First-principles data

At the r2SCAN level, an In atom (bonded to 6 O; 3.47 Å from the defect) at an O vacancy (charge +2; the missing O was bonded to 2 In and 1 Zn; nearest metals Zn at 2.1 Å, In at 2.4 Å, In at 2.4 Å, Zn at 3.0 Å and In at 3.3 Å) in amorphous In-Ga-Zn oxide (In:Ga:Zn = 5:1:6) (remark: such values missed their lab check, which had only other elements; a learned potential made the glass; includes a lasting rearrangement of the glass) shows a quadrupole coupling C_Q of ¹¹⁵In of -299 MHz and a field-gradient asymmetry η of 0.87.
At the r2SCAN level, C2/m β-Ga2O3 with 4.17% Ti-for-Ga substitution (1.6×10²¹ dopants per cm³) (periodic array of neutral dopants, site beside 6 O, at the undoped r2SCAN lattice, site symmetry m, no spin-orbit coupling) (remark: not checked against measurements; dopant states pin the Fermi level, so the carrier count is an estimate) shows a mean energy of the lowest minority-spin Ti d level in the conduction band (above the valence band edge) of 4.99 eV, a bottom of the lowest minority-spin Ti d level in the conduction band (above the valence band edge) of 4.88 eV, a top of the lowest minority-spin Ti d level in the conduction band (above the valence band edge) of 5.14 eV, a filling of the lowest minority-spin Ti d level in the conduction band of 0.0 % and a share on Ti of the lowest minority-spin Ti d level in the conduction band of 79 %.